DFT results

When Ba₂Sr₃Al₅Ge in P6̄m2, no. 187 is calculated with r²SCAN, the unscreened free-carrier plasma energy ħω_p is 2.13 eV, the minimum Drude plasma frequency over polarization directions is 1.56 eV, the lowest volume plasmon energy Ep is 10.46 eV, the solar absorptance αs (opaque) is 46 %, the daylight transmission at 10 nm thickness is 25 % and the bandwidth of hyperbolic dispersion is 0.00 eV.
We ran r²SCAN on HfPdSi in P-62m and found that its ρλ product along the least favorable axis is 60.9 ×10⁻¹⁶ Ω m².